First-principles data

1. TaN (P-6m2), (10-10) cleavage through a layer of substitutional Mo on Ta sites, WC-type lattice, Mo density 2.95 nm⁻² or 1 in 4 primitive plane cells, charge-neutral cell, cut between atomic layers 1.70 Å apart, exposing N on one side and Ta on the other: RPBE on rescaled r2SCAN geometries (remark: not checked against measurements; may be of another magnetic state) change in rigid work of separation per Mo atom relative to the pure crystal -1.07 eV, ideal cleavage strength (rigid separation, estimated at the opening where the r2SCAN stress peaks) 51.1 GPa, relative change in maximum cleavage stress with respect to the pristine crystal, estimated at the separation where the r²SCAN traction peaks -7.7 %